Crystal & Space group & Case & Functional & Remark & Result \\
\hline
PtCrHfO6 & P42nm & - & HSE06 hybrid DFT & - & theoretical smallest direct band-gap energy E$_{g}$,dir 1.57 eV; theoretical fundamental gap including spin–orbit effects 1.54 eV \\
La3Bi2Se & P-3m1 & - & r2SCAN+rVV10 & - & theoretical fundamental gap including spin–orbit effects 0.00 eV \\
MgCs$_{2}$Br$_{4}$ & P2$_{1}$/m, monoclinic & - & r2SCAN+rVV10 & - & ΔH$_{f}$ -1.92 eV/atom \\
NbYbEu$_{2}$O$_{6}$ & P2$_{1}$/c, monoclinic & - & r2SCAN meta-GGA & - & cell volume per atom 13.7 Å3/atom \\
IrScSb & F$\bar{4}$3m, cubic & - & r2SCAN meta-GGA & - & spectral reflectance R(λ) at 450 nm 42 %; spectral reflectance R(λ) at 550 nm 36 %; spectral reflectance R(λ) at 633 nm 26 %; spectral reflectance R(λ) at 650 nm 24 % \\
PbZrO3 & Cm & - & r2SCAN with spin–orbit coupling & - & spin splitting ΔE$_{VB}$ 11 meV; spin-splitting coefficient α$_{VB}$ 0.36 eV Å; spin splitting of the conduction band 24 meV; conduction-band spin-splitting coefficient α 0.38 eV Å \\
TiSr$_{2}$F$_{7}$ & P2$_{1}$/c, monoclinic & - & r2SCAN+U & - & depth of the opposite-spin VBM below the overall VBM 3.90 eV; onset of opposite-spin states above the bottom of the conduction band 0.73 eV \\
TiIrPdAl & I-4m2 & - & r2SCAN meta-GGA & metallic, and in good metals electrons carry most of the heat & B/G ratio 2.59; P-wave velocity V$_{P}$ 5.49 km/s; shear-wave speed c$_{s}$ 2.77 km/s; Debye velocity 3.11 km/s; θ$_{Debye}$ 380 K; minimum phonon thermal conductivity 1.0 W/mK \\
Al$_{9}$Ir$_{3}$Ca$_{2}$ & Cmcm, orthorhombic & 193Ir nuclear gamma resonance (NGR) spectrum & r2SCAN meta-GGA & - & mean isomer shift δ with respect to metallic iridium 0.58 mm/s \\
NiNpCl6 & P-31m & - & r2SCAN+U+rVV10 & - & ΔE$_{hull}$ 64 meV atom⁻¹; calculated density 3.96 g/cm^3 \\
AgNiCaGe & P4/nmm, tetragonal & - & r2SCAN meta-GGA & - & occupation n_4p per Ge atom 3.5; occupied Ge 4p band center relative to the Fermi level -3.03 eV \\
CaCrP2O7 & P-1 & - & r2SCAN+U & - & C$_{44}$ 31.6 GPa; C$_{55}$ 33.4 GPa; C$_{66}$ 57.5 GPa; C$_{14}$ 5.8 GPa; C$_{15}$ 8.0 GPa; C$_{16}$ 15.5 GPa \\
Pt$_{5}$NiV$_{2}$ & Pbam, orthorhombic & - & r2SCAN meta-GGA & - & theoretical fundamental gap including spin–orbit effects 0.00 eV \\
In$_{3}$Au$_{8}$Ge$_{2}$ & C2/m, monoclinic & - & r2SCAN meta-GGA & - & real part of the dielectric function at 633 nm -19; imaginary part of the dielectric constant at a wavelength of 633 nm 22 \\
NbOBr$_{2}$Cl & C2, monoclinic & - & r2SCAN+rVV10 & - & effective hole mass parallel to b 0.97 m₀; hole band mass in a direction inclined at 4° to [100] 4.8 m₀; m* of holes at 4° from the normal to (001) 27 m₀ \\
Al$_{4}$FeSc$_{2}$Ge$_{2}$ & I4/mmm, tetragonal & - & r2SCAN meta-GGA & - & net magnetic moment μ 0.00 μ_B/atom \\